Computed values

Task: estimate the transition-state theory on rev-vdW-DF2//r²SCAN+rVV10 (no better than guessing on published processes) result for the initial uptake of isopropoxodimethylaluminium with no inhibitor on disordered RuO2 overlayer on Ru(0001) (3.8 OH per nm², a model of ruthenium's native oxide) versus amorphous SiO2 with 4.1 OH per square nanometre (precursor at 10 Pa) (remark: this method missed its lab check on sticking probabilities; first steps on ideal surfaces, not a film's selectivity; one patch of a glass that a learned potential made; the reference surface relaxed to a lower form; the slab has a lower form; this approach missed its lab check on selectivity; uptake on SiO2 may be too high; uptake on oxidised Ru may be too high).
Answer: log10 of the uptake rate on oxidised Ru over that on SiO2 (150 °C) 0.0, log10 of the uptake rate on oxidised Ru over that on SiO2 (250 °C) 0.0 and log10 of the uptake rate on oxidised Ru over that on SiO2 (350 °C) 0.0